DFT results

PET-OMat-S (machine-learned potential) predicts that monoclinic Ga3ZnLa (space group P21/m) (remark: without LO-TO splitting) has a maximum zone-center phonon frequency (no LO-TO splitting) of 219 cm⁻¹.
MEAM (force field) gives rhombohedral Co3Mn (space group R-3m) (remark: without LO-TO splitting) a maximum zone-center phonon frequency (no LO-TO splitting) of 257 cm⁻¹.
EAM (force field) gives MoPtNi2 (space group I-4m2) (remark: without LO-TO splitting) a maximum zone-center phonon frequency (no LO-TO splitting) of 254 cm⁻¹.
PET-OMat-S (machine-learned potential) predicts that Sr3Cr2O8 (space group C2) (remark: without LO-TO splitting) has a maximum zone-center phonon frequency (no LO-TO splitting) of 825 cm⁻¹.